Simulation summary

We ran DFT-r2SCAN on CaAs2O6 in C2/c and found that its DOS effective mass m_d* of the conduction band is 0.46 m₀, its 300 K effective density of conduction-band states N_C is 7.9e+18 per cm³, its energy separation to the next conduction band is 1.48 eV, its effective mass of a hole (m*_h) is 2.0 m₀, its density of states effective mass of holes is 3.2 m₀ and its VB effective density of states at 300 K is 1.4e+20 per cm³.